First-principles data

compound & space group & method & relative change in resistivity for a tenfold reduction in the assumed scattering rate [%] \\
\hline
Zr3Co8Ga & R3m & r2SCAN+DMFT at 600 K with a fixed double counting & 72 \\